DFT results

## rutile (TiO2), Co_Ti, charge +2, spin 3/2, about Cs symmetry, nucleus: O with 3 Ti at 1.87 to 2.14 Å, 2.72 Å from the atom with the most spin
r2SCAN on HSE06 geometries results
remark: a lower, rearranged state exists
quadrupole coupling eQVzz/h of ¹⁷O: -1.63 MHz
net spin on the atom (in its Voronoi cell): 0.056 electrons